| crystal | symmetry | method | result |
|---|---|---|---|
| Cs12NbIn6As9 | P-1 | r²SCAN+rVV10 | mean Bader basin volume (Cs) 38.5 Å³; mean Bader basin volume (Nb) 16.6 Å³; mean Bader basin volume (In) 30.5 Å³; mean Bader basin volume (As) 39.7 Å³ |
| BiPdScSe3 | P21/m, no. 11 | r²SCAN+rVV10 | mean Bader basin volume (Bi) 23.2 Å³; mean Bader basin volume (Pd) 17.0 Å³; mean Bader basin volume (Sc) 10.7 Å³; mean Bader basin volume (Se) 28.6 Å³ |
| Nb(AsF6)F4 | P-1, no. 2 | r²SCAN+rVV10 | mean Bader basin volume (Nb) 9.0 Å³; mean Bader basin volume (As) 5.1 Å³; mean Bader basin volume (F) 14.4 Å³ |
| Rb2ZrMo3O12 | C2/c, no. 15 | r2SCAN meta-GGA | mean Bader basin volume (Rb) 27.2 Å³; mean Bader basin volume (Zr) 10.1 Å³; mean Bader basin volume (Mo) 11.0 Å³; mean Bader basin volume (O) 18.2 Å³ |
| La4ZnGaN | Cmcm, no. 63 | r2SCAN meta-GGA | mean Bader basin volume (La) 26.3 Å³; mean Bader basin volume (Zn) 35.8 Å³; mean Bader basin volume (Ga) 38.4 Å³; mean Bader basin volume (N) 15.2 Å³ |
| Ca2IrCu2 | C2/c, no. 15 | r2SCAN meta-GGA | mean Bader basin volume (Ca) 13.8 Å³; mean Bader basin volume (Ir) 30.9 Å³; mean Bader basin volume (Cu) 18.9 Å³ |
| Ta4NiP | P4/mcc | r2SCAN meta-GGA | mean Bader basin volume (Ta) 15.7 Å³; mean Bader basin volume (Ni) 13.9 Å³; mean Bader basin volume (P) 15.8 Å³ |
| Mg3PdCu | Cmcm, no. 63 | r2SCAN meta-GGA | mean Bader basin volume (Mg) 7.6 Å³; mean Bader basin volume (Pd) 35.2 Å³; mean Bader basin volume (Cu) 26.1 Å³ |
| Bi3O2S3 | I4/mmm, no. 139 | r²SCAN+rVV10 | mean Bader basin volume (Bi) 20.2 Å³; mean Bader basin volume (O) 12.1 Å³; mean Bader basin volume (S) 26.5 Å³ |
| CsCaAsI6 | P312, no. 149 | r²SCAN+rVV10 | mean Bader basin volume (Cs) 40.9 Å³; mean Bader basin volume (Ca) 14.4 Å³; mean Bader basin volume (As) 18.4 Å³; mean Bader basin volume (I) 52.4 Å³ |
| Sc4Al3Sn | Pmm2, no. 25 | r2SCAN meta-GGA | mean Bader basin volume (Sc) 13.5 Å³; mean Bader basin volume (Al) 28.2 Å³; mean Bader basin volume (Sn) 36.7 Å³ |
| Ca2Ga2SiO6(OH)2 | I-42m | r2SCAN meta-GGA | mean Bader basin volume (Ca) 11.9 Å³; mean Bader basin volume (Ga) 8.9 Å³; mean Bader basin volume (H) 2.2 Å³; mean Bader basin volume (Si) 2.8 Å³; mean Bader basin volume (O) 16.1 Å³ |
| DyIr3B2 | P6/mmm | r2SCAN meta-GGA | mean Bader basin volume (Dy) 14.5 Å³; mean Bader basin volume (Ir) 17.2 Å³; mean Bader basin volume (B) 6.9 Å³ |
| Zn5GaAl6 | C2/m | r2SCAN meta-GGA | mean Bader basin volume (Zn) 16.5 Å³; mean Bader basin volume (Ga) 18.9 Å³; mean Bader basin volume (Al) 14.0 Å³ |
| Sc5NiAl4 | P4/mmm | r2SCAN meta-GGA | mean Bader basin volume (Sc) 12.2 Å³; mean Bader basin volume (Ni) 22.2 Å³; mean Bader basin volume (Al) 25.3 Å³ |
| SrAgZn2Al | Imm2 | r2SCAN meta-GGA | mean Bader basin volume (Sr) 19.5 Å³; mean Bader basin volume (Ag) 28.0 Å³; mean Bader basin volume (Zn) 21.0 Å³; mean Bader basin volume (Al) 16.1 Å³ |